Task: estimate the HSE result for interstitial O in a stack of monoclinic HfO2(010) sandwiched between TiN(001) electrodes (9.4 Å from the electrode's outer plane at interface 1, in the monoclinic HfO2, 9.4×10¹³ per cm²) (remark: one site in one model; the defect moves or rebonds away from this site; includes a wider rearrangement of the stack; a lone defect's would differ; only one void was searched; not checked against measurements).
Answer: defect formation energy for electrons exchanged with the electrode Fermi level, with respect to O2 molecules -4.90 eV

Q: What does GGA-PBEsol give for interstitial oxygen in an amorphous HfO2 stack between TaN(001) electrodes (2.1 Å from the electrode's outer plane at interface 1, 8.0×10¹³ per cm²) (remark: one site in one model; not checked against measurements)?
A: The defect formation energy for electrons exchanged with the electrode Fermi level, with respect to O2 molecules is -4.93 eV.

Q: What does GGA-PBEsol give for N on O's site in a stack of amorphous HfO2 and amorphous SiO2 between TiN(001) electrodes with 1.7 more O per nm² (2.0 Å from the electrode's outer plane at interface 1 (with the amorphous HfO2), at a site bonded to 2 Hf + 1 Ti, 8.6×10¹³ per cm²) (remark: one site in one model; not checked against measurements)?
A: The E^f at E_F of the metal electrode, vs. N2 and O2 molecules is 3.38 eV.

Q: What does r²SCAN give for Ti-for-Zr substitution in a monoclinic ZrO2(010) stack with TiN(001) electrodes on both sides and 5.5 extra O per nm² (10.7 Å from the electrode's outer plane at interface 1, in the monoclinic ZrO2, at a site bonded to 7 O, 9.2×10¹³ per cm²) (remark: one site in one model; not checked against measurements)?
A: The formation energy at the electrode's Fermi level (against hcp Ti and hcp Zr) is 1.68 eV.

Task: estimate the r²SCAN result for N_O point defect in a-Al2O3 sandwiched by Mo(110) contacts (9.0 Å from the electrode's outer plane at interface 1, in the amorphous Al2O3, at a site bonded to 3 Al, 8.9×10¹³ per cm²) (remark: one site in one model; the defect moves or rebonds away from this site; includes a wider rearrangement of the stack; not checked against measurements).
Answer: E^f at E_F of the metal electrode, vs. N2 and O2 molecules 3.31 eV

Task: estimate the LAK result for N_O in Mo(110)/m-HfO2(010)/Mo(110) (O excess of 5.6 nm⁻²) (7.3 Å from the electrode's outer plane at interface 1, in the monoclinic HfO2, at a site bonded to 3 Hf, 9.4×10¹³ per cm²) (remark: one site in one model; not checked against measurements).
Answer: E^f at E_F of the metal electrode, vs. N2 and O2 molecules 3.87 eV

Task: estimate the HSE result for substitutional Al at the Hf site in an amorphous HfO2 stack between Ti3AlC(001) electrodes (2.9 Å from the electrode's outer plane at interface 1, at a site bonded to 1 Al + 5 O, 7.2×10¹³ per cm²) (remark: one site in one model; includes a wider rearrangement of the stack; run without spin; a hybrid's energy for a metal is a doubtful reference; not checked against measurements).
Answer: formation energy at the electrode's Fermi level, against fcc Al and hcp Hf 1.07 eV

Q: What does LAK give for N on O's site in a stack of amorphous Al2O3 between TaN(001) electrodes (2.1 Å from the electrode's outer plane at interface 1, at a site bonded to 2 Al + 1 Ta, 8.0×10¹³ per cm²) (remark: one site in one model; not checked against measurements)?
A: The E^f at E_F of the metal electrode, vs. N2 and O2 molecules is 2.67 eV.

Q: What does LAK give for oxygen vacancy in TiN(001)/amorphous SiO2/TiN(001) capacitor stack with 1.7 nm⁻² of additional oxygen (3.8 Å from the electrode's outer plane at interface 2, in the amorphous SiO2, at a site bonded to 2 Si, 8.6×10¹³ per cm²) (remark: one site in one model; not checked against measurements)?
A: The defect formation energy for electrons exchanged with the electrode Fermi level, with respect to O2 molecules is 4.94 eV, the E_scav of this O onto an interior N site of the electrode, that N pushed towards or into the interface (negative = favourable) is 2.75 eV, the gettering energy of this site's O at pre-existing N vacancies in the electrode (negative = favorable) is 0.42 eV and the ΔE(O: this site → nearer interface), negative if favorable is 0.62 eV.

Q: What does LAK give for an O vacancy in a stack of orthorhombic Hf0.5Zr0.5O2 sandwiched between TiN(111) electrodes with an O excess of 5.6 nm⁻² (6.3 Å from the electrode's outer plane at interface 1, in the orthorhombic Hf0.5Zr0.5O2, at a site bonded to 2 Hf + 2 Zr, 6.3×10¹³ per cm²) (remark: one site in one model; not checked against measurements)?
A: The defect formation energy for electrons exchanged with the electrode Fermi level, with respect to O2 molecules is 5.87 eV, the reaction energy for O scavenging from this site by the electrode, interstitial incorporation in its interior (negative = exothermic) is 7.34 eV, the gettering energy of this site's O at pre-existing N vacancies in the electrode (negative = favorable) is 1.03 eV and the ΔE(O: this site → nearer interface), negative if favorable is 1.33 eV.

Task: estimate the HSE result for O-vacancy defect in a sandwich of W(110), amorphous Al2O3 and W(110) (3.7 Å from the electrode's outer plane at interface 1, in the amorphous Al2O3, at a site bonded to 3 Al, 8.8×10¹³ per cm²) (remark: one site in one model; not checked against measurements).
Answer: defect formation energy for electrons exchanged with the electrode Fermi level, with respect to O2 molecules 6.23 eV and reaction energy for O scavenging from this site by the electrode, interstitial incorporation in its interior (negative = exothermic) 6.94 eV

Q: What does LAK give for H interstitial in an W(110)-electroded amorphous HfO2 stack (1.6 Å from the electrode's outer plane at interface 1, 8.8×10¹³ per cm²) (remark: one site in one model; not checked against measurements)?
A: The defect formation energy for electrons exchanged with the electrode Fermi level, with respect to H2 molecules is -0.72 eV.

Task: estimate the HSE result for Nb_Si in the Mo(110)/a-SiO2/Mo(110) stack with 1.8 excess O per nm² (2.6 Å from the electrode's outer plane at interface 1, at a site bonded to 4 O, 8.9×10¹³ per cm²) (remark: one site in one model; includes a wider rearrangement of the stack; a hybrid's energy for a metal is a doubtful reference; not checked against measurements).
Answer: formation energy at the electrode's Fermi level (against bcc Nb and Si) 0.24 eV

Q: What does GGA-PBEsol give for the Al-for-Hf substitution in a metal-insulator-metal structure (W(001) electrodes, orthorhombic Hf0.5Zr0.5O2) (3.1 Å from the electrode's outer plane at interface 1, in the orthorhombic Hf0.5Zr0.5O2, at a site bonded to 6 O, 7.5×10¹³ per cm²) (remark: one site in one model; not checked against measurements)?
A: The formation energy at the electrode's Fermi level, against fcc Al and hcp Hf is 2.11 eV.

Q: What does HSE give for H interstitial in an Ru(0001)-electroded amorphous Al2O3 stack (9.0 Å from the electrode's outer plane at interface 2, in the amorphous Al2O3, 10.5×10¹³ per cm²) (remark: one site in one model; includes a wider rearrangement of the stack; run without spin; only one void was searched; not checked against measurements)?
A: The defect formation energy for electrons exchanged with the electrode Fermi level, with respect to H2 molecules is -0.49 eV.

Q: What does GGA-PBEsol give for C replacing O in the TiN(001) / a-Al2O3 / TiN(001) stack with 5.2 O atoms per nm² in excess (2.0 Å from the electrode's outer plane at interface 1, at a site bonded to 2 Al + 1 Ti, 8.6×10¹³ per cm²) (remark: one site in one model; not checked against measurements)?
A: The formation energy at the electrode Fermi level, referenced to graphite and molecular O2 is 8.02 eV.

Q: What does r²SCAN give for an O vacancy in a stack of monoclinic HfO2(010) between Pt(111) electrodes (4.5 Å from the electrode's outer plane at interface 2, in the monoclinic HfO2, at a site bonded to 3 Hf, 9.4×10¹³ per cm²) (remark: one site in one model; includes a wider rearrangement of the stack; not checked against measurements)?
A: The defect formation energy for electrons exchanged with the electrode Fermi level, with respect to O2 molecules is 4.61 eV, the reaction energy for O scavenging from this site by the electrode, interstitial incorporation in its interior (negative = exothermic) is 5.70 eV and the ΔE(O: this site → nearer interface), negative if favorable is 1.88 eV.